First-principles data

According to LDA+U, the neutral V_Se defect (site 1 of 4) in CdZn4Se4Te (space group No. 8) (30-atom supercell) has a computed gap between filled and empty levels of 0.000 eV.
According to PBEsol, BaCaZnSb2 (space group No. 36) has a computed gap between filled and empty levels of 0.028 eV.
According to r²SCAN+rVV10, the neutral V_In defect (site 3 of 3) in In3Al2P4Sb (space group No. 8) (30-atom supercell) has a computed gap between filled and empty levels of 0.000 eV.
At the GW (G0W0 from r²SCAN) level, Ge substituting for Be in orthorhombic BeSiN2 (space group Pna21) (1 in 8) shows a computed gap between filled and empty levels of 2.775 eV.